First-principles data

formula	space group	method	remark	result
orthorhombic Hg2ZnTe2Cl2	I2_12_12_1, no. 24	r2SCAN+rVV10	-	cell volume per atom 29 Å³/atom
rhombohedral barium indium tantalate	R-3m, no. 166	HSE06 hybrid DFT	-	calculated E_g^dir 4.14 eV
orthorhombic barium strontium tin nitride Ba2SrSnN	Imma, no. 74	r2SCAN+rVV10	the magnetic order is undecided	magnetic moment per atom 0.2 μ_B/atom
monoclinic potassium cobalt sulfide K5Co2S6	C2/m, no. 12	r2SCAN meta-GGA	-	magnetic moment per atom 0.0 μ_B/atom